Calculated properties

compound, symmetry, system, theory, calculated band gap [eV]
Nb4SnSe8, No. 216, "(0 0 1) facet, t_film = 10.5 Å", hybrid DFT (HSE06), 0.60
Cs3BiTe3, No. 160, -, DFT (PBEsol), 0.77
SbNS, No. 14, -, HSE06+D3(BJ), 1.77
Ir7NiSn2Ge2, Cm, -, N12, 0.00